First-principles data

r²SCAN predicts that Mn3Os13 [Amm2] has a net magnetic moment μ of 0.12 μ_B/atom.